Simulation summary

According to HSE06+D3, red bronze KMo3O9 (space group C2/m) has a μ_spin(Mo) of 0.00 μ_B.
According to r2SCAN, hexagonal Ge₃Mo₅ (space group #193) has a μ_spin(Mo) of 0.17 μ_B.
At the r²SCAN0 level, monoclinic Mo₂S₃ (molybdenum sesquisulfide) (space group #11) shows a μ_spin(Mo) of 0.49 μ_B.
According to rVV10, monoclinic molybdenum dioxide has a μ_spin(Mo) of 0.00 μ_B.
According to r²SCAN+D4, GaMo4S8 (space group F-43m) has a μ_spin(Mo) of 0.18 μ_B.
At the r²SCAN+D3 level, orthorhombic MoI₂ (molybdenum diiodide) (space group #64) shows a μ_spin(Mo) of 0.00 μ_B.
At the vdW-DF-cx level, cubic Mo₃Sb₇ (molybdenum antimonide) (space group #229) shows a μ_spin(Mo) of 0.00 μ_B.